Formula; Space group; Functional; Result
MnCoB₂; Pmc2₁, no. 26; DFT (r2SCAN); "average net Bader charge per Mn atom 0.78 e; average net Bader charge per Co atom 0.22 e; average net Bader charge per B atom -0.50 e"
Sr2CuPtO6; I4/m; r2SCAN+U; "average net Bader charge per Sr atom 1.64 e; average net Bader charge per Cu atom 1.28 e; average net Bader charge per Pt atom 1.91 e; average net Bader charge per O atom -1.08 e"
Cs₅CaNi₄F₁₅; P6₃/mmc, no. 194; r2SCAN+U; "average net Bader charge per Cs atom 0.92 e; average net Bader charge per Ca atom 1.68 e; average net Bader charge per Ni atom 1.46 e; average net Bader charge per F atom -0.81 e"
PtAg₆Au₁₂; R3̄, no. 148; DFT (r2SCAN); "average net Bader charge per Pt atom -0.29 e; average net Bader charge per Ag atom 0.22 e; average net Bader charge per Au atom -0.09 e"